| compound | symmetry | system | method | remark | result |
|---|---|---|---|---|---|
| α-aluminum oxide | - | Mo_Al defect, charge +3, atom: Al with 6 O at 1.79 to 2.10 Å, 2.8 Å from the defect | r²SCAN ΔSCF | such values missed their lab check, which had only other elements | Al 2p BE shift vs. pristine crystal 1.48 eV; initial-state component of the aluminum 2p XPS chemical shift, referenced to the defect-free host 1.53 eV; core-hole screening component of the aluminum 2p XPS chemical shift vs. the defect-free crystal -0.05 eV |
| W(110)/a-Al2O3/W(110) stack with 6.2 extra O atoms per nm² | - | added Al atom (bonded to 1 O at 1.95 Å and 8 W at 2.65 to 3.18 Å; in the electrode's outer plane) at Al on W's site (in the electrode's outer plane) in a stack | r²SCAN ΔSCF | atoms' shifts narrowly missed their lab check; one small model of the interface; the stack has a lower, rebuilt form; includes a wider rearrangement of the stack; the shift's zero is unsure by a few tenths of an eV; the frozen core made Al's shifts 12% off in test molecules | Al 2p core-level shift relative to the mean binding energy 3 to 5.5 Å from the metal in defect-free amorphous Al2O3 -2.63 eV |
| a-Al2O3/a-InGaZnO4 stack | - | Al atom (bonded to 5 O at 1.74 to 1.98 Å; 2.2 Å from the defect's centre; 2.9 Å into the amorphous Al2O3 from the interface) at an O vacancy (charge +2; 5.1 Å into the amorphous Al2O3 from the interface) in a stack | r²SCAN ΔSCF on HSE06 geometries | atoms' shifts narrowly missed their lab check; one small model of the interface; includes a wider rearrangement of the stack; the frozen core made Al's shifts 12% off in test molecules | ΔBE (Al 2p, same atom, with defect minus without) 0.98 eV |
| Al2O3 on In0.5Ga0.5As(110) | - | Al atom (bonded to 3 O at 1.70 to 1.86 Å and 1 As at 2.45 Å; 1.3 Å into the amorphous Al2O3 from the interface) in a stack | PBEsol ΔSCF on HSE06 geometries | atoms' shifts narrowly missed their lab check; one small model of the interface; the alloy is an ordered stand-in; the frozen core made Al's shifts 12% off in test molecules | core-level shift (CLS) of Al 2p from its mean binding energy at interior sites of the amorphous Al2O3 -1.37 eV; ΔEB(Al 2p, initial state) relative to the amorphous Al2O3 interior mean -0.65 eV; screening contribution to the Al 2p binding energy shift relative to the average in the amorphous Al2O3 interior -0.72 eV |
| Al2O3 on Al0.25Ga0.75N(0001) | - | Al atom (bonded to 4 O at 1.74 to 1.83 Å; 3.4 Å from the defect's centre; 1.9 Å into the amorphous Al2O3 from the interface at the N face (000-1) of Al0.25Ga0.75N) at an O vacancy (charge +2; 2.9 Å into the amorphous Al2O3 from the interface at the N face (000-1) of Al0.25Ga0.75N) in a stack | HSE06 ΔSCF | atoms' shifts narrowly missed their lab check; one small model of the interface; the glass has partly ordered; includes a wider rearrangement of the stack; atoms move off their sites; the frozen core made Al's shifts 12% off in test molecules; includes this model's interface dipole | ΔEB(Al 2p) with respect to the mean EB inside the Al0.25Ga0.75N without the defect 2.88 eV |
| Al2O3 on In-terminated InP(001) | - | Al atom (bonded to 4 O at 1.71 to 1.80 Å; 1.5 Å into the amorphous Al2O3 from the interface) in a stack | PBEsol ΔSCF on HSE06 geometries | atoms' shifts narrowly missed their lab check; one small model of the interface; the frozen core made Al's shifts 12% off in test molecules | core-level shift (CLS) of Al 2p from its mean binding energy at interior sites of the amorphous Al2O3 -0.56 eV; ΔEB(Al 2p, initial state) relative to the amorphous Al2O3 interior mean -0.42 eV; screening contribution to the Al 2p binding energy shift relative to the average in the amorphous Al2O3 interior -0.14 eV |
| amorphous HfO2 layer between (001)-oriented Ti3AlC electrodes | - | Al atom (bonded to 7 Ti at 2.64 to 2.84 Å, 1 Al at 2.83 Å and 1 Hf at 3.12 Å; bonded to the added Al; in the electrode's outer plane) at Al on Ti's site (in the electrode's outer plane) in a stack | LAK ΔSCF on r²SCAN geometries | atoms' shifts narrowly missed their lab check; one small model of the interface; the stack's own moments are left out; the frozen core made Al's shifts 12% off in test molecules | Al 2p XPS chemical shift from the mean line of the electrode interior in the defect-free stack -0.50 eV |
| gallium(III) nitride | - | (Al_Ga–F_i) defect complex, charge +1, atom: Al with 1 F at 1.79 Å and 3 N at 1.85 to 1.87 Å, part of the defect | HSE06 ΔSCF on r²SCAN geometries | such values missed their lab check, which had only other elements | Al 2p core-level shift with respect to Al_Ga in the 0 charge state 1.05 eV |
| amorphous ZrO2 on amorphous Al2O3 | - | Al atom (bonded to 5 O at 1.79 to 2.04 Å; 1.7 Å from the defect's centre; 2.0 Å into the amorphous Al2O3 from the interface) at an O vacancy (charge +2; 0.3 Å into the amorphous Al2O3 from the interface) in a stack | PBEsol ΔSCF on HSE06 geometries | atoms' shifts narrowly missed their lab check; one small model of the interface; includes a wider rearrangement of the stack; atoms move off their sites; the defect has rebonded away from its first site; the frozen core made Al's shifts 12% off in test molecules; not converged with the cell's size | Al 2p XPS peak shift toward higher binding energy from the average position inside the amorphous Al2O3 before the defect is introduced 0.42 eV; initial-state contribution to the Al 2p core-level shift relative to the mean line position inside defect-free amorphous Al2O3 0.60 eV |
| wurtzite AlN | P63mc | Al on N's site, charge +2, atom: Al with 2 N at 2.08 to 2.18 Å and 4 Al at 2.25 to 2.69 Å, part of the defect | r²SCAN ΔSCF | such values missed their lab check, which had only other elements | Al 2p BE shift vs. pristine crystal 0.21 eV; initial-state component of the aluminum 2p XPS chemical shift, referenced to the defect-free host 1.00 eV; core-hole screening component of the aluminum 2p XPS chemical shift vs. the defect-free crystal -0.79 eV |
| amorphous Al2O3 on amorphous InGaZn4O7 | - | Al atom (bonded to 4 O at 1.79 to 2.08 Å and 1 H at 1.79 Å; bonded to the added H; 0.3 Å into the amorphous InGaZn4O7 from the interface) at an O vacancy with added 2 H (charge +2; 1.2 Å into the amorphous Al2O3 from the interface) in a stack | r²SCAN ΔSCF on HSE06 geometries | atoms' shifts narrowly missed their lab check; one small model of the interface; includes a wider rearrangement of the stack; the frozen core made Al's shifts 12% off in test molecules | ΔBE (Al 2p, same atom, with defect minus without) 0.67 eV |
| a-Al2O3/a-InGa3Zn2O8 stack | - | Al atom (bonded to 4 O at 1.81 to 2.23 Å; 1.6 Å from the defect's centre; 3.7 Å into the amorphous Al2O3 from the interface) at an O vacancy (charge 0; 5.2 Å into the amorphous Al2O3 from the interface) in a stack | PBEsol ΔSCF on HSE06 geometries | atoms' shifts narrowly missed their lab check; one small model of the interface; the frozen core made Al's shifts 12% off in test molecules | Al 2p XPS peak shift toward higher binding energy from the average position inside the amorphous Al2O3 before the defect is introduced -0.67 eV; initial-state contribution to the Al 2p core-level shift relative to the mean line position inside defect-free amorphous Al2O3 0.10 eV; screening contribution to the Al 2p binding-energy shift with respect to the average inside the a-Al2O3 without the defect -0.77 eV |
| amorphous Al2O3 between Ru(0001) electrodes | - | Al atom (bonded to 4 O at 1.74 to 1.77 Å; 4.4 Å into the amorphous Al2O3 from the electrode's outer plane) in a stack | PBEsol ΔSCF on r²SCAN geometries | atoms' shifts narrowly missed their lab check; one small model of the interface; the stack has a lower, rebuilt form; the shift's zero is unsure by a few tenths of an eV; the frozen core made Al's shifts 12% off in test molecules | core-level shift (CLS) of Al 2p from its mean binding energy in amorphous Al2O3 between 3 and 5.5 Å from the metal 0.33 eV; Al 2p binding energy shift due to initial-state effects, relative to the mean over Al atoms in the amorphous Al2O3 lying 3 to 5.5 Å from the metal 0.19 eV; screening contribution to the Al 2p binding energy shift relative to the average at 3–5.5 Å from the metal in amorphous Al2O3 0.14 eV |
| amorphous Al2O3 between TaN(001) electrodes with 4.8 more O per nm² | - | Al atom (bonded to 5 O at 1.74 to 2.14 Å; 5.4 Å into the amorphous Al2O3 from the electrode's outer plane) in a stack | PBEsol ΔSCF on r²SCAN geometries | atoms' shifts narrowly missed their lab check; one small model of the interface; the stack has a lower, rebuilt form; the shift's zero is unsure by a few tenths of an eV; the frozen core made Al's shifts 12% off in test molecules | core-level shift (CLS) of Al 2p from its mean binding energy in amorphous Al2O3 between 3 and 5.5 Å from the metal 0.53 eV; Al 2p binding energy shift due to initial-state effects, relative to the mean over Al atoms in the amorphous Al2O3 lying 3 to 5.5 Å from the metal 0.51 eV; screening contribution to the Al 2p binding energy shift relative to the average at 3–5.5 Å from the metal in amorphous Al2O3 0.02 eV |
| amorphous HfO2 on amorphous Al2O3 | - | Al atom (bonded to 5 O at 1.79 to 2.19 Å; 1.7 Å from the defect's centre; 2.0 Å into the amorphous Al2O3 from the interface) at an O vacancy (charge +2; 0.3 Å into the amorphous Al2O3 from the interface) in a stack | PBEsol ΔSCF on HSE06 geometries | atoms' shifts narrowly missed their lab check; one small model of the interface; includes a wider rearrangement of the stack; atoms move off their sites; the defect has rebonded away from its first site; the frozen core made Al's shifts 12% off in test molecules | ΔBE (Al 2p, same atom, with defect minus without) 0.47 eV; ΔEB^initial(Al 2p) vs. the same atom without the defect 0.46 eV; core-hole screening contribution to the Al 2p shift with respect to the same atom in the absence of the defect 0.01 eV |
| InGaZnO4 | P2/m | Al on Ga's site next to interstitial O, Ga and Zn ordered in rows, charge +2, atom: Al with 5 O at 1.77 to 1.99 Å, part of the defect | r²SCAN ΔSCF | such values missed their lab check, which had only other elements | Al 2p core-level shift with respect to Al_Ga in the 0 charge state 1.16 eV; initial-state term of ΔEB(Al 2p) (reference: Al on the Ga site, defect charge 0) 1.13 eV; core-hole screening contribution to the Al 2p binding-energy shift with respect to substitutional Al_Ga with charge 0 0.03 eV |